PBEsol run on SrRhAs [P6_3/mmc], neutral V_As defect, 24-atom simulation cell, with respect to the elemental phases finished: E_f = 3.12 eV
r2SCAN run on LiFePb2O6 [R3], neutral Fe vacancy, 40-atom cell, from the pure elements (remark: doubtful: the cell may not be fully relaxed) finished: E_f = 4.81 eV
r²SCAN-L run on Zr2RuGe2 [P4/mbm], neutral H_i defect, 30-atom simulation cell, with respect to the elemental phases (remark: doubtful: it includes the strain energy of another functional's geometry) finished: E_f = -0.66 eV
HSE06 run on YAu2Al2 [I4/mmm], neutral O_i defect, 25-atom simulation cell, with respect to the elemental phases (remark: doubtful: it includes the strain energy of another functional's geometry) finished: E_f = -2.33 eV
PBEsol run on Mg3Zn4S5Se2 [R3m], neutral Cu_i defect, 42-atom simulation cell, with respect to the elemental phases finished: E_f = 2.55 eV
PET-OMat-S (machine-learned potential) run on ZrRu6P4 [P-6m2], neutral P_Ru defect (4-fold site), 33-atom simulation cell, with respect to the elemental phases finished: E_f = 2.45 eV
HSE06 run on Tl2MnSiSe4 [I-42m], neutral Tl_Si defect, 32-atom simulation cell, with respect to the elemental phases (remark: not the ground state; doubtful: it includes the strain energy of another functional's geometry) finished: E_f = 2.37 eV
LDA run on ZrSn4S4Se6 [P3m1], neutral V_S defect (site 3 of 4), 45-atom simulation cell, with respect to the elemental phases (remark: doubtful: it includes the strain energy of another functional's geometry) finished: E_f = 1.48 eV
PBEsol run on MgLa2MoO6 [R-3], neutral Mg_La defect, 30-atom simulation cell, with respect to the elemental phases finished: E_f = 2.67 eV
MS1 run on Hf5NiSb3 [P6_3/mcm], neutral V_Ni defect, 36-atom simulation cell, with respect to the elemental phases (remark: doubtful: it includes the strain energy of another functional's geometry) finished: E_f = 1.26 eV
r2SCAN run on FeCo2PdNi4 [P-4m2], neutral Fe_Ni defect (next to 4 Co, 4 Ni and 4 Pd), 32-atom simulation cell, with respect to the elemental phases finished: E_f = -0.32 eV
r2SCAN run on BaAuAl6 [P4/mmm], neutral Ba-on-Al antisite (5-fold site), 32-atom cell, from the pure elements finished: E_f = 1.68 eV